Computed values

1. Ag2CdSeSnTe3 (Cm, monoclinic): DFT-HSE06 mean nearest-neighbour (NN) distance of tellurium for a coordination number of 4 2.804 Å
2. GeSe2Sn2Te2 (C2/m, monoclinic): DFT-PBEsol mean nearest-neighbour (NN) distance of tellurium for a coordination number of 4 2.972 Å, mean nearest-neighbour (NN) distance of selenium for a coordination number of 4 2.847 Å
3. Be2SeTe3Zn2 (Pm, monoclinic): DFT-PBEsol mean nearest-neighbour (NN) distance of tellurium for a coordination number of 4 2.515 Å, mean nearest-neighbour (NN) distance of selenium for a coordination number of 4 2.397 Å
4. Ag2In2Se3Te (C2, monoclinic): DFT-r2SCAN mean nearest-neighbour (NN) distance of tellurium for a coordination number of 4 2.784 Å, mean nearest-neighbour (NN) distance of selenium for a coordination number of 4 2.643 Å
5. Co4Sb4TeS3 (P1): DFT-r2SCAN mean nearest-neighbour (NN) distance of tellurium for a coordination number of 4 2.516 Å
6. Be2STe3Zn2 (Cm, monoclinic): DFT-PBEsol mean nearest-neighbour (NN) distance of tellurium for a coordination number of 4 2.530 Å, mean nearest-neighbour (NN) distance of sulfur for a coordination number of 4 2.279 Å
7. AsNi5SeTe (Cmcm, orthorhombic): r²SCAN+D3(BJ) (remark: doubtful: two programs disagree under rev-vdW-DF2) mean nearest-neighbour (NN) distance of tellurium for a coordination number of 4 2.479 Å
8. Be2Se3TeZn2 (Pm, monoclinic): DFT-PBEsol mean nearest-neighbour (NN) distance of tellurium for a coordination number of 4 2.480 Å, mean nearest-neighbour (NN) distance of selenium for a coordination number of 4 2.358 Å
9. BeHg3Te3S (Pm): DFT-r2SCAN mean nearest-neighbour (NN) distance of tellurium for a coordination number of 4 2.751 Å, mean nearest-neighbour (NN) distance of sulfur for a coordination number of 4 2.541 Å
10. HgMgSeTe (Pm, monoclinic): DFT-r2SCAN mean nearest-neighbour (NN) distance of tellurium for a coordination number of 4 2.793 Å, mean nearest-neighbour (NN) distance of selenium for a coordination number of 4 2.662 Å
11. AgCr4Se3Te5Zn (Cm, monoclinic): DFT-r2SCAN mean nearest-neighbour (NN) distance of tellurium for a coordination number of 4 2.715 Å, mean nearest-neighbour (NN) distance of selenium for a coordination number of 4 2.570 Å
12. Rb2Cu2Mn2Te3S (C2): DFT-HSE06 (remark: not the ground state) mean nearest-neighbour (NN) distance of tellurium for a coordination number of 4 2.740 Å, mean nearest-neighbour (NN) distance of sulfur for a coordination number of 4 2.452 Å
13. SSeTe2Zn4 (Cm, monoclinic): DFT-PBEsol mean nearest-neighbour (NN) distance of tellurium for a coordination number of 4 2.592 Å, mean nearest-neighbour (NN) distance of sulfur for a coordination number of 4 2.387 Å
14. Cd2Hg2SSeTe2 (Cm, monoclinic): DFT-r2SCAN mean nearest-neighbour (NN) distance of tellurium for a coordination number of 4 2.822 Å, mean nearest-neighbour (NN) distance of sulfur for a coordination number of 4 2.600 Å
15. Cd4Zn4Te3S5 (Cm): DFT-PBEsol mean nearest-neighbour (NN) distance of tellurium for a coordination number of 4 2.668 Å, mean nearest-neighbour (NN) distance of sulfur for a coordination number of 4 2.468 Å
16. Cu6V2S4TeSe3 (Cm): DFT-r2SCAN mean nearest-neighbour (NN) distance of tellurium for a coordination number of 4 2.554 Å, mean nearest-neighbour (NN) distance of selenium for a coordination number of 4 2.399 Å
17. S2Se3TeZn6 (P1, triclinic): DFT-HSE06 mean nearest-neighbour (NN) distance of tellurium for a coordination number of 4 2.610 Å
18. BeAg2SiTe2Se2 (C2): DFT-HSE06 mean nearest-neighbour (NN) distance of tellurium for a coordination number of 4 2.619 Å, mean nearest-neighbour (NN) distance of selenium for a coordination number of 4 2.504 Å
19. Bi4P4S3Te (Pm, monoclinic): DFT-PBEsol mean nearest-neighbour (NN) distance of tellurium for a coordination number of 4 3.071 Å, mean nearest-neighbour (NN) distance of sulfur for a coordination number of 4 2.840 Å
20. ordered MgTe0.25S0.75 (Cm, monoclinic): DFT-HSE06 mean nearest-neighbour (NN) distance of tellurium for a coordination number of 4 2.704 Å, mean nearest-neighbour (NN) distance of sulfur for a coordination number of 4 2.486 Å
21. Cd2MgTe3 (Cc, monoclinic): DFT-HSE06 mean nearest-neighbour (NN) distance of tellurium for a coordination number of 4 2.827 Å
22. AlHO5Te (C2/c, monoclinic): DFT-r2SCAN mean nearest-neighbour (NN) distance of tellurium for a coordination number of 4 1.813 Å
23. Cu2Hg4Al2TeSe7 (Pm): DFT-r2SCAN mean nearest-neighbour (NN) distance of tellurium for a coordination number of 4 2.687 Å, mean nearest-neighbour (NN) distance of selenium for a coordination number of 4 2.560 Å
24. Cu4Ge2Hg2STe7 (P1, triclinic): DFT-r2SCAN mean nearest-neighbour (NN) distance of tellurium for a coordination number of 4 2.656 Å
25. Al2Cu2Hg4Se5Te3 (Pm, monoclinic): DFT-r2SCAN mean nearest-neighbour (NN) distance of tellurium for a coordination number of 4 2.701 Å, mean nearest-neighbour (NN) distance of selenium for a coordination number of 4 2.576 Å